First-principles data

At the r2SCAN meta-GGA level, an O atom (bonded to 1 In, 1 Ga and 1 Zn; 3.68 Å from the defect) at interstitial H (charge +1; as a hydroxyl; nearest metals Ga at 2.3 Å, Zn at 2.6 Å, In at 2.6 Å, Zn at 3.1 Å and Zn at 3.4 Å) in low-density a-InGaZnO4 (ρ = 5.24 g/cm³) (remark: not checked against measurements; a learned potential made the glass; without the cell's charged background, about 0.2 eV higher per unit of positive charge; with the core hole its sign may differ) shows an initial-state O 1s binding-energy shift (relative to its element's mean in the defect-free film) of -0.20 eV and an initial-state O 1s binding-energy shift (relative to the same atom without the defect) of 0.32 eV.